- ZnIr2Rh6 (space group C2/m, monoclinic): r2SCAN meta-GGA energy of formation -0.06 eV per atom
- In3Fe2Ca (space group Cmcm, orthorhombic): r2SCAN meta-GGA energy of formation -0.03 eV per atom
- CdS (space group P42/mnm, tetragonal): r2SCAN+rVV10 energy of formation -0.74 eV per atom [measured: CdS (P63mc): formation enthalpy -161.9 kJ/mol (single crystal, 298 K)]
- PuCrCsCl6 (space group C2, monoclinic): r2SCAN+U+rVV10 energy of formation -2.01 eV per atom
- Ti16CuS32 (space group R3m, rhombohedral): r2SCAN meta-GGA energy of formation -1.47 eV per atom
- Zr5Ge3O (space group P63/mcm, hexagonal): r2SCAN meta-GGA energy of formation -1.39 eV per atom
- Sr2AlUO6 (space group Fm-3m): r2SCAN+U energy of formation -3.43 eV per atom
- AmBrCl2 (space group Pm): r2SCAN+rVV10 energy of formation -2.21 eV per atom
- Ag8Sb (space group I4/mmm, tetragonal): r2SCAN meta-GGA energy of formation 0.03 eV per atom
- Au2HgTe2 (space group C2/m, monoclinic): r2SCAN+rVV10 energy of formation -0.03 eV per atom
- ZnRhTi2 (space group P4/mmm, tetragonal): r2SCAN meta-GGA energy of formation -0.48 eV per atom
- Sn3Sb (space group C222, orthorhombic): r2SCAN+rVV10 energy of formation 0.08 eV per atom
- RuNiAs (space group F-43m, cubic): r2SCAN meta-GGA energy of formation -0.18 eV per atom
- SnBa3I8 (space group C222, orthorhombic): r2SCAN+rVV10 energy of formation -1.59 eV per atom
- KMoSbO6 (space group Ima2): r2SCAN meta-GGA energy of formation -1.96 eV per atom
- Zn6Cu6Sr (space group Immm, orthorhombic): r2SCAN meta-GGA energy of formation -0.11 eV per atom
- CaPuCl6 (space group R-3): r2SCAN+rVV10 energy of formation -2.37 eV per atom
- SnAg3Ba2Sb4 (space group P-4m2, tetragonal): r2SCAN+rVV10 energy of formation -0.52 eV per atom
- InNi5V (space group P4/mmm, tetragonal): r2SCAN meta-GGA energy of formation -0.09 eV per atom
- GeIrTe (space group P21, monoclinic): r2SCAN meta-GGA energy of formation -0.35 eV per atom
- InYPbCl6 (space group P-31c, trigonal): r2SCAN+rVV10 energy of formation -1.87 eV per atom
- C6H11AlCl2O (space group P-1, triclinic): r2SCAN+rVV10 energy of formation -0.55 eV per atom
- Ag2BaGeSeS3 (space group Cm, monoclinic): r2SCAN+rVV10 energy of formation -0.91 eV per atom
- NaLi2LaCl6 (space group R3): r2SCAN meta-GGA energy of formation -2.31 eV per atom